DFT results

Crystal	Symmetry	System	Method	Remark	Result
Ti3Co2Al3	P-62m	neutral Ti-on-Co antisite, 24-atom cell	r2SCAN+rVV10	-	near-Fermi-level density of states (DOS, window half-width ≈ 0.4 eV) 0.743 states/eV per atom
Mg3Cd2ZnS6	#156	gallium dopant on a zinc site (Ga_Zn), 1 in 4	MS-B86bl	doubtful: the moment doesn't fit the electron count, so bands are partly filled on this k-mesh	calculated largest gap near E_F 1.396 eV; calculated HOMO-LUMO energy gap ΔE_HL 0.000 eV